PbCd₄Se₅ [No. 82] | HSE06 | crystal density 5.640 g/cm^3 | mean nearest-neighbour distance 2.695 Å | cell parameter a 9.910 Å | length of lattice vector c 6.307 Å | avg. NN distance at the Pb site (4 neighbors) 2.946 Å
TiVC₂ [No. 160] | r²SCAN | crystal density 5.246 g/cm^3 | mean nearest-neighbour distance 2.105 Å | cell parameter a 2.967 Å | length of lattice vector c 15.30 Å | avg. NN distance at the V site (6 neighbors) 2.113 Å
IrSnTe [No. 14] | r²SCAN | crystal density 10.69 g/cm^3 | mean nearest-neighbour distance 2.640 Å | cell parameter a 6.702 Å | lattice constant b 6.607 Å | length of lattice vector c 6.752 Å | conventional unit cell angle β 114.3 deg
Ag2Cu2InSn [I4mm] | r²SCAN | crystal density 8.799 g/cm^3 | mean nearest-neighbour distance 2.712 Å | cell parameter a 4.119 Å | length of lattice vector c 12.82 Å | avg. NN distance at the Ag site (9 neighbors) 2.799 Å